When PtCo₅ (Cmmm) is calculated with DFT-LDA, the average DOS within approximately ±0.2 eV of the Fermi level is 1.209 states/eV per atom, the spin polarization near the Fermi level is -55.55 % and the largest on-site spin moment is 1.643 μ_B.
We ran MS1 on CuPdLa₂ (Amm2) and found that its average DOS within approximately ±0.2 eV of the Fermi level is 0.919 states/eV per atom and its average Fermi velocity is 3.525 10⁵ m/s.
When RbCl (P63/mmc) is calculated with HSE, the calculated band gap is 5.79 eV. In experiments on RbCl (Fm-3m), the band gap is 8.3 eV.
We ran r²SCAN+D3(BJ) on Sn5GeAs6 (Cm) and found that its average volume per atom is 27.2 Å³/atom.